DFT results

WC run on orthorhombic SrZrNi2Ga2 in Imm2, under 0.5 GPa pressure finished: density of states N(E) averaged over approximately E_F ± 0.2 eV = 0.739 states/eV per atom